DFT results

Cs2Bi2O5 (space group P1), -0.75% uniaxial strain along [100] / BEEF-vdW / volume: 25 Å³/atom
NiCu2 (space group P-3m1), +0.75% uniaxial strain along [11-20] / WC / density of states within about 0.2 eV of the Fermi level: 0.597 states/eV per atom / mean Fermi velocity: 4.741 10⁵ m/s
kusachiite (Bi2CuO4) / r²SCAN (remark: not the ground state) / lowest optical phonon at the zone centre (negative if imaginary): 40.99 cm⁻¹
ScPt2Zn3 (space group P6/mmm) / HISS / calculated band gap: 0.0 eV